First-principles data

| formula | symmetry | case | functional | closest P-Ti contact [Å] | closest P-Si contact [Å] |
|---|---|---|---|---|---|
| TiSi2 | Fddd | interstitial P, another low site, P takes a site of Si and pushes that atom out, P next to 5 Ti and 8 Si, host Si displaced off the lattice sites, 0.04 Å from the nearest ideal Si site | r2SCAN meta-GGA | 2.50 | 2.52 |